First-principles data

When a rearranged form of fluorinated rutile TiO2(110), with terminal F and bridging F, after replacing 0.9 O per nm² by 2 F each (lateral cell area of 1.15 nm²) is calculated with r2SCAN+rVV10 (remark: from a provisional projection; sensitive to the slab's thickness), the mean F-Ti ICOHP for added F bonded to 1 Ti is -6.83 eV and the mean BO(F–Ti) by ICOBI, added F bonded to 1 Ti is 1.03.
We ran r2SCAN+rVV10 on initially bare TiN(100), after replacing 1.4 N per nm² by 3 F each (lateral cell area of 0.71 nm²) (remark: from a provisional projection) and found that its mean F-Ti ICOHP for added F bonded to 1 Ti is -5.69 eV and its mean BO(F–Ti) by ICOBI, added F bonded to 1 Ti is 0.77.